Calculated properties

HSE06 run on Mo₂SSe₂Te, free-standing 2D crystal (remark: doubtful) finished: ionisation energy = 5.3 eV
PBEsol run on FrAuI2Cl in I4/mmm, (100) surface, 12.2 Å film finished: ionisation energy = 5.8 eV